## BaLu$_2$O$_4$ (Cmcm, #63)
DFT (r2SCAN) results
density: 8.72 g/cm³
energy above competing phases: 45 meV/atom
cohesive energy: 6.68 eV/atom

## ordered Mg$_{0.5}$Hg$_{0.5}$Te (I-42d, #122)
DFT (r2SCAN) results
density: 5.76 g/cm³
energy above competing phases: 14 meV/atom
cohesive energy: 2.29 eV/atom

## ordered Mg$_{0.4}$Cd$_{0.2}$Zn$_{0.4}$S (I-4m2, #119)
DFT (r2SCAN) results
density: 3.43 g/cm³
energy above competing phases: 26 meV/atom
cohesive energy: 3.42 eV/atom

## cadmium carbodiimide (R-3m, #166)
r2SCAN+rVV10 results
density: 4.86 g/cm³
energy above competing phases: -27 meV/atom
cohesive energy: 4.71 eV/atom

## Cu$_{16}$Fe$_7$InSn$_8$Se$_{32}$ (I-42m, #121)
DFT (r2SCAN) results
density: 5.58 g/cm³
energy above competing phases: 33 meV/atom
cohesive energy: 3.56 eV/atom
states at Fermi level: 0.08 per eV per atom

## Ca$_{18}$Ga$_{17}$AlSe$_{18}$S$_{27}$ (P3m1, #156)
vdW-DF-cx results
density: 3.61 g/cm³
energy above competing phases: 37 meV/atom

## Cd2SeS (P3m1)
DFT (r2SCAN) results
density: 5.16 g/cm³
energy above competing phases: 8 meV/atom
cohesive energy: 2.68 eV/atom

## Mo$_3$Rh$_4$ (Cmcm, #63)
DFT (r2SCAN) results
density: 11.57 g/cm³
energy above competing phases: 2 meV/atom
cohesive energy: 5.74 eV/atom
states at Fermi level: 0.71 per eV per atom

## Sn4TeS3 (Pm)
r2SCAN+rVV10 results
density: 5.42 g/cm³
energy above competing phases: 32 meV/atom
cohesive energy: 3.63 eV/atom

## RuIn2 (P4/mmm)
DFT (r2SCAN) results
density: 8.69 g/cm³
energy above competing phases: 48 meV/atom
cohesive energy: 3.87 eV/atom
states at Fermi level: 0.42 per eV per atom

## LiZnCl$_3$ (Cmc2$_1$, #36)
r2SCAN+rVV10 results
density: 2.79 g/cm³
energy above competing phases: 8 meV/atom
cohesive energy: 3.15 eV/atom

## ZnAl$_{10}$O$_{16}$ (R3m, #160)
DFT (r2SCAN) results
density: 3.92 g/cm³
energy above competing phases: 29 meV/atom
cohesive energy: 6.24 eV/atom

## SnPOF7 (Pbca)
r2SCAN+rVV10 results
density: 3.44 g/cm³
energy above competing phases: 47 meV/atom
cohesive energy: 4.25 eV/atom

## AgAsO3 (R-3)
DFT (r2SCAN) results
density: 6.41 g/cm³
energy above competing phases: -25 meV/atom
cohesive energy: 3.81 eV/atom

## K$_2$BeSe$_2$ (Ibam, #72)
r2SCAN+rVV10 results
density: 3.11 g/cm³
energy above competing phases: -49 meV/atom
cohesive energy: 3.47 eV/atom

## Hf$_2$CSb (P6$_3$/mmc, #194)
DFT (r2SCAN) results
density: 11.76 g/cm³
energy above competing phases: 25 meV/atom
states at Fermi level: 0.43 per eV per atom

## Sr8YMn15Sb16 (Cm, No. 8)
r2SCAN+rVV10 results
density: 5.24 g/cm³
energy above competing phases: 38 meV/atom
cohesive energy: 3.59 eV/atom
states at Fermi level: 0.31 per eV per atom

## Au$_2$HfAl (Fm-3m, #225)
DFT (r2SCAN) results
density: 14.04 g/cm³
energy above competing phases: 42 meV/atom
states at Fermi level: 0.26 per eV per atom

## Zr$_{15}$WO$_{32}$ (P1, #1)
DFT (r2SCAN) results
density: 6.35 g/cm³
energy above competing phases: 37 meV/atom
cohesive energy: 7.44 eV/atom

## Sc$_2$O (P-3m1, #164), ISPIN = 1
DFT (r2SCAN) results
density: 3.76 g/cm³
cohesive energy: 5.72 eV/atom
states at Fermi level: 0.891 per eV per atom

## Y3Te4 (C2/m)
r2SCAN+rVV10 results
density: 5.68 g/cm³
energy above competing phases: -8 meV/atom
cohesive energy: 4.97 eV/atom
states at Fermi level: 0.31 per eV per atom

## ordered Ba$_{0.125}$Sr$_{0.875}$TiO$_3$ (Pm-3m, #221)
DFT (r2SCAN) results
density: 5.24 g/cm³
energy above competing phases: 3 meV/atom
cohesive energy: 6.45 eV/atom

## ordered Ta$_2$Se$_{0.5}$S$_{0.5}$ (P4mm, #99)
r2SCAN+D4 results
density: 12.78 g/cm³
energy above competing phases: 33 meV/atom
states at Fermi level: 0.59 per eV per atom

## orthorhombic ZnGeN2 (Pna21)
DFT (r2SCAN) results
density: 6.05 g/cm³
energy above competing phases: -231 meV/atom
cohesive energy: 4.04 eV/atom

## NbPd$_2$Te$_3$ (P2$_1$/m, #11)
r2SCAN+rVV10 results
density: 7.75 g/cm³
energy above competing phases: 13 meV/atom
cohesive energy: 4.33 eV/atom
states at Fermi level: 0.47 per eV per atom

## HfV2O6 (Pbcn)
r2SCAN+U results
density: 6.81 g/cm³
energy above competing phases: 18 meV/atom

## La$_3$Mg$_7$Ir$_4$ (C2/m, #12)
DFT (r2SCAN) results
density: 7.48 g/cm³
energy above competing phases: 35 meV/atom
cohesive energy: 4.22 eV/atom
states at Fermi level: 0.40 per eV per atom

## FeIr$_3$ (I4/mmm, #139)
DFT (r2SCAN) results
density: 19.05 g/cm³
energy above competing phases: 16 meV/atom
cohesive energy: 6.61 eV/atom
states at Fermi level: 0.62 per eV per atom
experiment: FeIr3 (chengdeite, Pm-3m): density 19.3 g/cm³ (X-ray density)

## ThRu2P2 (Pnma)
DFT (r2SCAN) results
density: 10.03 g/cm³
energy above competing phases: -32 meV/atom
cohesive energy: 6.20 eV/atom

## Y$_2$Co$_2$Cu (Immm, #71)
DFT (r2SCAN) results
density: 6.62 g/cm³
energy above competing phases: 64 meV/atom
cohesive energy: 4.43 eV/atom
states at Fermi level: 0.52 per eV per atom

## VReO4 (C2/m)
DFT (r2SCAN) results
density: 8.09 g/cm³
energy above competing phases: -17 meV/atom
cohesive energy: 6.09 eV/atom
states at Fermi level: 0.21 per eV per atom

## SrCuF$_4$ (I4/mcm, #140)
r2SCAN+U+rVV10 results
density: 4.52 g/cm³
energy above competing phases: -8 meV/atom